DFT results

At the PET-OMAD-S (machine-learned potential) level, In$_5$AlN$_3$As$_3$ [P31m, no. 157] shows an elastic stiffness c44 of 25.21 GPa, a highest Γ-point phonon frequency of the simulation cell of 502.3 cm⁻¹, a ν$_{VRH}$ of 0.371, an estimated Vickers hardness (empirical correlation) of 3.269 GPa, a polycrystalline longitudinal sound velocity of 4.211 km/s and a speed of sound (shear waves, polycrystal) of 1.909 km/s.